First-principles data

## bare monoclinic ZrO2(-111), ordered monolayer of the alcohol C18H38O (R-OH → RO* + H*, R = octadecyl, H* on a surface anion), 4.51 molecules per nm², 2 per cell
optB88-vdW on rev-vdW-DF2 geometries results
remark: this kind of calculation missed its lab check; such changes were mostly too negative; protons moved, so the layer isn't quite the equation's product
surface-dipole contribution to the work function change on coating (vacuum-level step, no band bending): -1.25 eV